Simulation summary

With LDA, we obtain for tetragonal Ta5Si3 (+1% biaxial strain in the (001) plane, other dimensions held) a mean NN distance of 2.558 Å, a shortest Si–neighbor distance in the first coordination shell of 2.413 Å and a distance from silicon to the furthest atom in its first coordination sphere of 2.939 Å.
With r2SCAN, we obtain for LaRuSi (P4/nmm, No. 129) (-4.5% biaxial strain in the (001) plane) an electronic density of states near the Fermi level (within about 0.2 eV) of 0.835 states/eV per atom, an energy difference ΔE with respect to the unstrained lattice of 65.45 meV/atom and an average in-plane stress (σxx + σyy)/2 (tensile > 0) of -9.629 GPa.